According to RPBE, Ta (space group Im-3m) (in shear on (110) along [1-10], other stresses relaxed) (remark: the same calculation in r2SCAN missed its lab check; the functionals may not fail in the same way) has an ideal shear strength τ_max (first peak of true stress vs. strain) of 4.36 GPa.